HISS + one-dimensional multiphonon theory with HSE06 coupling gives a Hf_i center in baddeleyite-type hafnium oxide (net spin 1 μB at charge +3 and 0 μB at charge +2) (remark: other routes probably dominate; such values missed their lab check badly, and real capture can be far faster) an electron capture cross section by direct multiphonon emission at 300 K for the defect in charge state +3 of 5.1e-17 cm².
harmonic transition-state theory on RPBE//rev-vdW-DF2 gives RuO3(OH)* → RuO4* + H* on Ru(10-11) (remark: the barrier may be far too high, as the path may not begin at the reactant's lowest pose) a log10(k_rev/s⁻¹) at 300 °C, per site at unit coverages of -1.2.
harmonic transition-state theory on rev-vdW-DF2 predicts that the reaction Mo(C6H6)2* → Mo(C6H6)* + C6H6* on Mo(110) precovered with 4.6 H per nm² (1.75 nm² cell) (remark: this method missed its lab check on clean surfaces' barriers; a lower path, on which other bonds change too, may exist; the path may rise further; any barrier to entering the layer is left out; only an estimate, as no saddle converged; may be too fast, as any rise to the separated fragments isn't counted) has a log10 of the reactive sticking coefficient at 300 °C, neglecting site blocking by the layer of 0.0.
HSE06 on r2SCAN geometries gives a Zn atom (bonded to 5 O; to 4 O without the defect; 3.77 Å from the defect) at interstitial H (charge -1; as H on metal; nearest metals Ga at 1.5 Å, Ga at 2.3 Å, Zn at 2.5 Å, Zn at 3.0 Å and Ga at 3.1 Å) in a-In–Ga–Zn–O with cation ratio In:Ga:Zn = 1:1:4 (remark: such values missed their lab check; a learned potential made the glass; usually not the lowest form at this charge) a ⁶⁷Zn quadrupole coupling constant (C_Q) of 16.5 MHz.